First-principles data

According to vdW-DF3-opt1, orthorhombic ordered SnS0.5Te0.5 (No. 26) has a calculated smallest valence-to-conduction band gap at the same k-point of 0.727 eV.
According to DFT (LDA), a (010)-oriented surface of monoclinic InGa3AlP5 (No. 8) (thickness t = 7.8 Å) has a calculated smallest valence-to-conduction band gap at the same k-point of 1.258 eV.